Sc4ZnN3 in P63/mmc
functional: DFT-r2SCAN
mean density of states in a window of roughly ±0.4 eV centred on E$_F$: 0.363 states/eV per atom

GeI$_2$La$_2$ in P$\bar{3}$m1, two-dimensional (2D) nanosheet, 1 monolayer
functional: rVV10
ionisation energy: 4.96 eV

Ca-Ag-Zn-Sn compound Ca$_2$AgZn$_3$Sn$_4$ in C222
functional: DFT-r2SCAN
mean density of states in a window of roughly ±0.4 eV centred on E$_F$: 0.232 states/eV per atom

platinum telluride PtTe in R$\bar{3}$m, calcium substituting for platinum (CaPt), 3.85% Ca doping
functional: DFT (LDA)
mean density of states in a window of roughly ±0.4 eV centred on E$_F$: 0.485 states/eV per atom

MgZn5SeTe5 in P1, Bi substituting for Zn (site 1 of 5), 1 in 10
functional: DFT-PBEsol
substitutional energy: 1.97 eV

W-Mo compound W$_2$Mo$_{13}$ in P$\bar{1}$, (010)-oriented surface, thickness t = 12.8 Å
functional: DFT-HSE06
remark: doubtful: a label or description may not fit the structure that was computed
mean density of states in a window of roughly ±0.2 eV centred on E$_F$: 0.536 states/eV per atom

hP12-WB2 in P63/mmc, Ag substituting for W, 1 in 16
functional: r²SCAN+SOC
remark: doubtful: it includes the strain energy of another functional's geometry
substitutional energy: 3.63 eV

yttrium cobalt silicide YCo$_2$Si$_2$ in I4/mmm, (100)-oriented surface, thickness t = 11.5 Å
functional: DFT-HSE06
calculated energy gap: 0.00 eV

Zn2OS in I-42d
functional: DFT-HSE06
volume per atom: 15.4 A^3/atom

calcium hafnium sulfide CaHf$_4$S$_8$ in R$\bar{3}$m, neutral missing hafnium atom (VHf) (site 2 of 2), 26-atom simulation cell
functional: DFT-r2SCAN
average outward breathing displacement of the defect's nearest neighbours: 0.040 Å
maximum atomic displacement in the host lattice: 0.270 Å

Hf3TiS5Se3, sheet
functional: HISS
electron affinity (EA): 5.17 eV

magnesium mercury telluride MgHg$_2$Te$_3$ in Cc, (010)-oriented surface, thickness t = 13.7 Å
functional: DFT-r2SCAN
ionisation energy: 5.33 eV

Ag$_2$CdSSe$_3$Si in Cm
functional: HISS
calculated energy gap: 1.90 eV

NaOsO3 in Pnma, (100) surface, 10.7 Å film
functional: TASK
mean density of states in a window of roughly ±0.4 eV centred on E$_F$: 0.340 states/eV per atom

ordered MgSe$_{0.5}$S$_{0.5}$ in P$\bar{4}$m2
functional: DD-PBE0
calculated energy gap: 4.33 eV

scheelite thulium vanadate
functional: N12
maximum atom-resolved spin moment: 1.740 μ_B

cesium copper antimonide Cs$_5$CuSb$_2$ in R$\bar{3}$m, (11$\bar{2}$0)-oriented surface, thickness t = 15.9 Å
functional: DFT-HSE06
electron affinity (EA): 1.65 eV

CuPdAu7 in P312
functional: DFT-r2SCAN
volume per atom: 16.7 A^3/atom

La2FeCoCGe2 in Cm, (010) surface, 10.1 Å film
functional: DFT-r2SCAN
remark: doubtful: it includes the strain energy of another functional's geometry
surface energy per unit area: 1.69 J/m2

mullite-type Al$_4$Bi$_2$O$_9$, zirconium substituting for bismuth (ZrBi), 1 out of 4
functional: SevenNet-0+D3(BJ) (machine-learned potential)
substitutional energy: -3.83 eV

Fe4Ir, (110) film, about 9 Å thick ({310} on the underlying cubic axes)
functional: DFT-PBEsol
net spin moment: 2.22 μ_B/atom

Ba8Sr6Ir in R-3, neutral C interstitial, 30-atom cell
functional: DFT-r2SCAN
maximum atomic displacement in the host lattice: 0.332 Å

Ca-Mg-Ga compound CaMgGa$_2$ in Fm$\bar{3}$m, manganese substituting for magnesium (MnMg), 1 out of 8
functional: PET-OMat-S (machine-learned potential)
substitutional energy: 0.93 eV

yttrium osmium boride YOs$_3$B$_2$ in P6/mmm, neutral antisite osmium on the yttrium sublattice (OsY), 36-atom simulation cell, with respect to the elemental phases
functional: DFT-HSE06
remark: doubtful: it includes the strain energy of another functional's geometry
E$_{form}$: 3.10 eV